Computed values

Formula & Case & Functional & Work function [eV] \\
\hline
FeCo$_{2}$Pt & (100)-oriented film, roughly 7 angstroms thick & HISS & 4.41 \\